Computed values

PET-OMat-S+D3(BJ) (machine-learned potential) run on CdMg2S4Zn [I-42m, tetragonal], gallium replacing cadmium, on 1 of 4 sublattice sites finished: energy of substitution = 0.67 eV
PET-OMat-S (machine-learned potential) run on Pd2Ta [Immm, orthorhombic], silver replacing palladium, on 1 of 18 sublattice sites finished: energy of substitution = 1.17 eV
PBEsol run on Cs2PbS4Zn2 [C2/m, monoclinic], tellurium replacing sulfur (3-fold site), on 1 of 12 sublattice sites finished: energy of substitution = 0.74 eV
PBEsol run on Ga4La2PdRh3 [C222, orthorhombic], tin replacing gallium (site 1 of 3), on 1 of 12 sublattice sites finished: energy of substitution = 0.16 eV